Computed values

When Ti₂Se₂STe [#156] is calculated with r2SCAN+rVV10, the DOS(EF) is 0.465 states/eV per atom.
As measured, SrRuO3 (perovskite, Pnma) at ambient pressure has an ordered moment of 1.4 μB (for Ru, neutron diffraction). We ran GGA-PBE on tetragonal SrRuO₃ [#140] (at 5 GPa) (remark: doubtful: the run may have ended in a false, metastable or unconverged electronic or spin state) and found that its DOS(EF) is 1.241 states/eV per atom and its largest single-site spin moment (m_max) is 0.000 μB.
When Pt₂CoNiSi₄ [#6] is calculated with GGA-PBE, the DOS(EF) is 0.293 states/eV per atom.
When WMn [#65] is calculated with r²SCAN, the DOS(EF) is 0.871 states/eV per atom, the mean Fermi speed is 4.533 10⁵ m/s, the degree of spin polarisation around EF is -8.18 % and the largest single-site spin moment (m_max) is 2.624 μB.
When WSi₂ [#225] is calculated with GGA-PBEsol (remark: doubtful), the DOS(EF) is 0.725 states/eV per atom.
We ran GGA-PBEsol on LaYPt₄Ga₄ [#99] (+2% biaxial strain in the (001) plane, other dimensions held) (remark: doubtful) and found that its DOS(EF) is 0.696 states/eV per atom.
When RbYCr₂O₆ [#123] (-2.4% uniaxial strain along [100]) is calculated with RPBE, the DOS(EF) is 0.399 states/eV per atom, the degree of spin polarisation around EF is 100 % and the largest single-site spin moment (m_max) is 1.902 μB.
When Zr₄In₂BO [#164] is calculated with RPBE, the DOS(EF) is 0.503 states/eV per atom.
When 1T-PtSe2 [P-3m1] is calculated with r²SCAN, the DOS(EF) is 0.215 states/eV per atom.
When 1T-NbTe₂ [#164] is calculated with vdW-DF-C09, the DOS(EF) is 0.697 states/eV per atom and the mean Fermi speed is 4.355 10⁵ m/s.
We ran GFN1-xTB (tight binding) on TiS₂ [#137] (at 4 GPa) (remark: doubtful) and found that its DOS(EF) is 2.001 states/eV per atom.
When CdCu₃O₄ [#6] (+2.4% biaxial strain in the (001) plane) is calculated with GGA-PBEsol, the DOS(EF) is 0.656 states/eV per atom, the E_strained − E_unstrained is 5.269 meV atom⁻¹ and the mean in-plane stress σ∥ (positive = tensile) is 2.908 GPa.
We ran DFT-LDA on RuNiAl₂ [#123] (+3.6% uniaxial strain along [001], other dimensions held) and found that its DOS(EF) is 0.353 states/eV per atom, its mean Fermi speed is 5.389 10⁵ m/s, its E_strained − E_unstrained is 15.80 meV atom⁻¹ and its uniaxial stress σ (positive in tension) is 11.07 GPa.
When ordered NiGe₀.₅Si₀.₅ [#11] (at 4 GPa) is calculated with RPBE, the DOS(EF) is 0.255 states/eV per atom.
When TaNbCN [Cm] is calculated with rVV10, the DOS(EF) is 0.527 states/eV per atom and the mean Fermi speed is 3.558 10⁵ m/s.
We ran WC on La₂In₃Sn₂Pb [#47] and found that its DOS(EF) is 0.601 states/eV per atom.